[rev-vdW-DF2] decomposition of surface-bound CH3CH2CH2 to surface-bound CH3CHCH2 and hydrogen adatom on Mo(111) (remark: this method missed its lab check): activation barrier from the adsorbed reactant = 0.39 eV